Simulation summary

| Formula | Symmetry | Method | Result |
|---|---|---|---|
| Sr3La3Ge4 | Amm2 | r²SCAN | Fermi-level DOS projected onto Sr 4d orbitals (per eV per Sr atom) 0.14; Fermi-level DOS projected onto La 5d orbitals (per eV per La atom) 0.28; Fermi-level DOS projected onto La 4f orbitals (per eV per La atom) 0.023; Fermi-level DOS projected onto Ge 4s orbitals (per eV per Ge atom) 0.001; Fermi-level DOS projected onto Ge 4p orbitals (per eV per Ge atom) 0.12 |
| MgPt2In4 | R-3m | r²SCAN | Fermi-level DOS projected onto Pt 5d orbitals (per eV per Pt atom) 0.22; Fermi-level DOS projected onto In 5s orbitals (per eV per In atom) 0.073; Fermi-level DOS projected onto In 5p orbitals (per eV per In atom) 0.44 |
| GdNi5 | P6/mmm | r²SCAN | Fermi-level DOS projected onto Gd 5d orbitals (per eV per Gd atom) 0.23; Fermi-level DOS projected onto Gd 4f orbitals (per eV per Gd atom) 0.015; Fermi-level DOS projected onto Ni 3d orbitals (per eV per Ni atom) 0.68 |
| LaPtAu4 | R3m | r²SCAN | Fermi-level DOS projected onto La 5d orbitals (per eV per La atom) 1.00; Fermi-level DOS projected onto La 4f orbitals (per eV per La atom) 0.11; Fermi-level DOS projected onto Pt 5d orbitals (per eV per Pt atom) 0.26; Fermi-level DOS projected onto Au 5d orbitals (per eV per Au atom) 0.13 |
| Cu5Au6Si | Immm | r²SCAN | Fermi-level DOS projected onto Cu 3d orbitals (per eV per Cu atom) 0.11; Fermi-level DOS projected onto Au 5d orbitals (per eV per Au atom) 0.092; Fermi-level DOS projected onto Si 3p orbitals (per eV per Si atom) 0.45 |
| Ti2RuZn | P4/mmm | r²SCAN | Fermi-level DOS projected onto Ti 3d orbitals (per eV per Ti atom) 0.46; Fermi-level DOS projected onto Ru 4d orbitals (per eV per Ru atom) 0.15; Fermi-level DOS projected onto Zn 3d orbitals (per eV per Zn atom) 0.012 |
| CaFe2SiC | Cmcm | r²SCAN | Fermi-level DOS projected onto Ca 3d orbitals (per eV per Ca atom) 0.20; Fermi-level DOS projected onto Fe 3d orbitals (per eV per Fe atom) 0.70; Fermi-level DOS projected onto Si 3p orbitals (per eV per Si atom) 0.22; Fermi-level DOS projected onto C 2p orbitals (per eV per C atom) 0.20 |
| BaSr7MnFe7O24 | R3m | r2SCAN+U | Fermi-level DOS projected onto Ba 5d orbitals (per eV per Ba atom) 0.004; Fermi-level DOS projected onto Sr 4d orbitals (per eV per Sr atom) 0.004; Fermi-level DOS projected onto Mn 3d orbitals (per eV per Mn atom) 0.056; Fermi-level DOS projected onto Fe 3d orbitals (per eV per Fe atom) 0.096; Fermi-level DOS projected onto O 2p orbitals (per eV per O atom) 0.19 |
| LaMg2Zn2In2 | R-3m | r²SCAN | Fermi-level DOS projected onto La 5d orbitals (per eV per La atom) 0.70; Fermi-level DOS projected onto La 4f orbitals (per eV per La atom) 0.065; Fermi-level DOS projected onto Zn 3d orbitals (per eV per Zn atom) 0.006; Fermi-level DOS projected onto In 5s orbitals (per eV per In atom) 0.007; Fermi-level DOS projected onto In 5p orbitals (per eV per In atom) 0.24 |
| Ir2In3 | P-3m1 | r²SCAN | Fermi-level DOS projected onto Ir 5d orbitals (per eV per Ir atom) 0.84; Fermi-level DOS projected onto In 5s orbitals (per eV per In atom) 0.050; Fermi-level DOS projected onto In 5p orbitals (per eV per In atom) 0.33 |
| ScZr2Ru3 | P4/mmm | r²SCAN | Fermi-level DOS projected onto Sc 3d orbitals (per eV per Sc atom) 0.24; Fermi-level DOS projected onto Zr 4d orbitals (per eV per Zr atom) 0.22; Fermi-level DOS projected onto Ru 4d orbitals (per eV per Ru atom) 0.20 |
| Mg2WRh5B2 | P4/mbm | r²SCAN | Fermi-level DOS projected onto W 5d orbitals (per eV per W atom) 0.88; Fermi-level DOS projected onto Rh 4d orbitals (per eV per Rh atom) 0.35; Fermi-level DOS projected onto B 2p orbitals (per eV per B atom) 0.11 |
| Nb7B4C4 | Immm | r²SCAN | Fermi-level DOS projected onto Nb 4d orbitals (per eV per Nb atom) 0.33; Fermi-level DOS projected onto B 2p orbitals (per eV per B atom) 0.055; Fermi-level DOS projected onto C 2p orbitals (per eV per C atom) 0.070 |
| Pt6B | C2/c | r²SCAN | Fermi-level DOS projected onto Pt 5d orbitals (per eV per Pt atom) 1.04; Fermi-level DOS projected onto B 2p orbitals (per eV per B atom) 0.080 |
| Ca4Pd7Au6 | Im-3m | r²SCAN | Fermi-level DOS projected onto Ca 3d orbitals (per eV per Ca atom) 0.15; Fermi-level DOS projected onto Pd 4d orbitals (per eV per Pd atom) 0.15; Fermi-level DOS projected onto Au 5d orbitals (per eV per Au atom) 0.056 |
| La3Ni3Sn | P63/m | r²SCAN | Fermi-level DOS projected onto La 5d orbitals (per eV per La atom) 0.59; Fermi-level DOS projected onto La 4f orbitals (per eV per La atom) 0.056; Fermi-level DOS projected onto Ni 3d orbitals (per eV per Ni atom) 0.36; Fermi-level DOS projected onto Sn 5s orbitals (per eV per Sn atom) 0.016; Fermi-level DOS projected onto Sn 5p orbitals (per eV per Sn atom) 0.49 |
| Nb2Cr4Si3C3 | C2/c | r²SCAN | Fermi-level DOS projected onto Nb 4d orbitals (per eV per Nb atom) 0.72; Fermi-level DOS projected onto Cr 3d orbitals (per eV per Cr atom) 1.04; Fermi-level DOS projected onto Si 3p orbitals (per eV per Si atom) 0.10; Fermi-level DOS projected onto C 2p orbitals (per eV per C atom) 0.078 |
| Pu3BrCl7 | P3m1 | r2SCAN+rVV10 | Fermi-level DOS projected onto Pu 6d orbitals (per eV per Pu atom) 0.070; Fermi-level DOS projected onto Pu 5f orbitals (per eV per Pu atom) 3.16; Fermi-level DOS projected onto Br 4p orbitals (per eV per Br atom) 0.039; Fermi-level DOS projected onto Cl 3p orbitals (per eV per Cl atom) 0.039 |
| Y4Pt2Zn | R-3m | r²SCAN | Fermi-level DOS projected onto Y 4d orbitals (per eV per Y atom) 0.64; Fermi-level DOS projected onto Pt 5d orbitals (per eV per Pt atom) 0.11; Fermi-level DOS projected onto Zn 3d orbitals (per eV per Zn atom) 0.014 |
| Y8MgNi2Al | Imm2 | r²SCAN | Fermi-level DOS projected onto Y 4d orbitals (per eV per Y atom) 0.97; Fermi-level DOS projected onto Ni 3d orbitals (per eV per Ni atom) 0.32; Fermi-level DOS projected onto Al 3p orbitals (per eV per Al atom) 0.44 |
| La2TiRh4As3 | P-4m2 | r²SCAN | Fermi-level DOS projected onto La 5d orbitals (per eV per La atom) 0.56; Fermi-level DOS projected onto La 4f orbitals (per eV per La atom) 0.10; Fermi-level DOS projected onto Ti 3d orbitals (per eV per Ti atom) 1.47; Fermi-level DOS projected onto Rh 4d orbitals (per eV per Rh atom) 0.52; Fermi-level DOS projected onto As 4s orbitals (per eV per As atom) 0.019; Fermi-level DOS projected onto As 4p orbitals (per eV per As atom) 0.28 |
| Zr4CSb2As | P-3m1 | r²SCAN | Fermi-level DOS projected onto Zr 4d orbitals (per eV per Zr atom) 0.75; Fermi-level DOS projected onto C 2p orbitals (per eV per C atom) 0.098; Fermi-level DOS projected onto Sb 5s orbitals (per eV per Sb atom) 0.015; Fermi-level DOS projected onto Sb 5p orbitals (per eV per Sb atom) 0.26; Fermi-level DOS projected onto As 4s orbitals (per eV per As atom) 0.004; Fermi-level DOS projected onto As 4p orbitals (per eV per As atom) 0.10 |
| Nb4Al2C | Fd-3m | r²SCAN | Fermi-level DOS projected onto Nb 4d orbitals (per eV per Nb atom) 0.43; Fermi-level DOS projected onto Al 3p orbitals (per eV per Al atom) 0.062; Fermi-level DOS projected onto C 2p orbitals (per eV per C atom) 0.072 |
| NiSeO2 | Pm | r2SCAN+U | Fermi-level DOS projected onto Ni 3d orbitals (per eV per Ni atom) 0.050; Fermi-level DOS projected onto Se 4p orbitals (per eV per Se atom) 0.19; Fermi-level DOS projected onto O 2p orbitals (per eV per O atom) 0.068 |
| Sr2CdTcO6 | P-1 | r²SCAN | Fermi-level DOS projected onto Sr 4d orbitals (per eV per Sr atom) 0.032; Fermi-level DOS projected onto Cd 4d orbitals (per eV per Cd atom) 0.004; Fermi-level DOS projected onto Tc 4d orbitals (per eV per Tc atom) 0.77; Fermi-level DOS projected onto O 2p orbitals (per eV per O atom) 0.094 |
| Zr5IrCu4 | P4/mmm | r²SCAN | Fermi-level DOS projected onto Zr 4d orbitals (per eV per Zr atom) 0.80; Fermi-level DOS projected onto Ir 5d orbitals (per eV per Ir atom) 0.54; Fermi-level DOS projected onto Cu 3d orbitals (per eV per Cu atom) 0.13 |
| BaYbCdSbP | Cmc21 | r2SCAN+rVV10 | Fermi-level DOS projected onto Ba 5d orbitals (per eV per Ba atom) 0.016; Fermi-level DOS projected onto Yb 5d orbitals (per eV per Yb atom) 0.012; Fermi-level DOS projected onto Yb 4f orbitals (per eV per Yb atom) 0.87; Fermi-level DOS projected onto Cd 4d orbitals (per eV per Cd atom) 0.001; Fermi-level DOS projected onto Sb 5s orbitals (per eV per Sb atom) 0.00; Fermi-level DOS projected onto Sb 5p orbitals (per eV per Sb atom) 0.010 |
| TiRhIrIn | F-43m | r²SCAN | Fermi-level DOS projected onto Ti 3d orbitals (per eV per Ti atom) 0.61; Fermi-level DOS projected onto Rh 4d orbitals (per eV per Rh atom) 0.64; Fermi-level DOS projected onto Ir 5d orbitals (per eV per Ir atom) 0.49; Fermi-level DOS projected onto In 5s orbitals (per eV per In atom) 0.021; Fermi-level DOS projected onto In 5p orbitals (per eV per In atom) 0.19 |
| V3CrGa2N2 | P3m1 | r²SCAN | Fermi-level DOS projected onto V 3d orbitals (per eV per V atom) 1.06; Fermi-level DOS projected onto Cr 3d orbitals (per eV per Cr atom) 0.50; Fermi-level DOS projected onto Ga 4s orbitals (per eV per Ga atom) 0.017; Fermi-level DOS projected onto Ga 4p orbitals (per eV per Ga atom) 0.10; Fermi-level DOS projected onto N 2p orbitals (per eV per N atom) 0.087 |
| Y2CuAu4Ga3 | P-4m2 | r²SCAN | Fermi-level DOS projected onto Y 4d orbitals (per eV per Y atom) 0.97; Fermi-level DOS projected onto Cu 3d orbitals (per eV per Cu atom) 0.15; Fermi-level DOS projected onto Au 5d orbitals (per eV per Au atom) 0.11; Fermi-level DOS projected onto Ga 4s orbitals (per eV per Ga atom) 0.041; Fermi-level DOS projected onto Ga 4p orbitals (per eV per Ga atom) 0.54 |
| Pt4Cu7 | P1 | r²SCAN | Fermi-level DOS projected onto Pt 5d orbitals (per eV per Pt atom) 0.58; Fermi-level DOS projected onto Cu 3d orbitals (per eV per Cu atom) 0.13 |
| Sc5ZrZn3 | P63/mcm | r²SCAN | Fermi-level DOS projected onto Sc 3d orbitals (per eV per Sc atom) 0.64; Fermi-level DOS projected onto Zr 4d orbitals (per eV per Zr atom) 1.12; Fermi-level DOS projected onto Zn 3d orbitals (per eV per Zn atom) 0.012 |